Simulation summary

Formula & System & Theory & Remark & Result \\
\hline
amorphous H12Si108 (a-Si:H, 10 at.% H) & reaction Si-Si + H2O → Si-OH + H-Si of one molecule with one Si-Si bond, at one 2.45 Å bond picked for a low transition state, with the attacked Si bonded to 1 H and 3 Si, and the leaving Si to 4 Si at angles of 109°, 119° and 122° to the bond & r2SCAN+rVV10 & barely checked against measurements; a learned potential made the glass; probably about 0.2 eV too low, to judge by coupled cluster on molecules & ΔE‡ relative to the molecule's lowest minimum beside the bond 1.11 eV \\
Si(001) surface with a 2×1 surface unit cell and H termination & reaction PH3(g) + H* → PH2* + H2(g) (exchange with a surface group; the two bonds swap partners) at a surface Si atom, in-plane supercell area 2.36 nm² & rev-vdW-DF2//r2SCAN+rVV10 & not checked against measurements & surface reaction barrier from the adsorbed reactant, E_act 2.04 eV; E_TS relative to separated reactants 1.84 eV; activation energy of the reverse reaction starting from the adsorbed products 2.19 eV; energetic span of the reaction path, desorption included (largest rise from any state to a later one) 2.04 eV \\
methylated amorphous SiO2 (a model of SiOCH), with 2.8 Si-CH3 and 1.4 OH per nm², carrying the product of O-H* + Ru(C6H6)(chd) → O-Ru(C6H6)(chd·H)* & reaction Ru(C6H6)(chd·H)* + H2 → RuH(C6H6)* + chd·H2, in-plane cell area 1.45 nm² & r2SCAN+rVV10 & not checked against measurements; a lower path may exist; an unconfirmed saddle; one patch of a glass that a learned potential made; the saddle may be that of another motion; the slab may have a lower form & E_TS − E_IS, with the adsorbed state as initial state (IS) 1.43 eV; E_TS relative to the separated reactants 1.36 eV \\
pristine Cu(111) & reaction SiPh(OMe)3 → SiPh(OMe)2* + OMe* (SiPh(OMe)3 = trimethoxy(phenyl)silane), in-plane cell area 1.48 nm² & rev-vdW-DF2//r2SCAN+rVV10 & r2SCAN+rVV10 missed its lab check on barriers & E_TS − E_IS, with the adsorbed state as initial state (IS) 1.09 eV; E_TS relative to the separated reactants 0.24 eV \\
clean Si(001) 2×1 & reaction BH3(g) → BH2* + H* (dissociative adsorption) at the two atoms of one dimer (bare Ge and bare Ge), in-plane supercell area 2.36 nm² & RPBE//r2SCAN+rVV10 & r2SCAN+rVV10 missed its lab check on barriers & surface reaction barrier from the adsorbed reactant, E_act 0.15 eV; E_TS relative to separated reactants -0.77 eV; barrier for the reverse reaction 0.14 eV \\
a-HfO2 (6.7 OH/nm²) & reaction HfCp2Cl2 → HfC10H10Cl* + Cl* (HfCp2Cl2 = dichlorobis(cyclopentadienyl)hafnium), in-plane cell area 1.19 nm² & rev-vdW-DF2//r2SCAN+rVV10 & r2SCAN+rVV10 missed its lab check on barriers; one patch of a glass that a learned potential made; the saddle covers only part of the step & E_TS − E_IS, with the adsorbed state as initial state (IS) 1.08 eV; E_TS relative to the separated reactants -0.08 eV \\
Cu2O(100) model of the Cu native oxide, with 5.6 bridging OH sites per nm² & reaction O-H* + Ti(NMe2)4 → O-Ti(NMe2)3* + HNMe2 (Ti(NMe2)4 = tetrakis(dimethylamido)titanium), in-plane cell area 1.43 nm² & optB88-vdW//r2SCAN+rVV10 & r2SCAN+rVV10 missed its lab check on barriers & E_TS − E_IS, with the adsorbed state as initial state (IS) 0.25 eV; E_TS relative to the separated reactants -0.94 eV \\
pristine Ru(0001) & reaction CHO2* + H2 → HCOOH + H* at a full inhibitor layer of HCOOH (bound by HCOOH → CHO2* + ½ H2; 7.6 per nm²), in-plane cell area 1.57 nm² & optB88-vdW//r2SCAN+rVV10 & r2SCAN+rVV10 missed its lab check on layers' densities and losses & E_TS − E_IS, with the adsorbed state as initial state (IS) 0.90 eV; E_TS relative to the separated reactants 0.72 eV; ΔE_r for forming the adsorbed products from the non-interacting reactants 0.60 eV; overall reaction energy, separated reactants to separated products 1.02 eV; desorption energy E_des of the gas-phase product 0.43 eV \\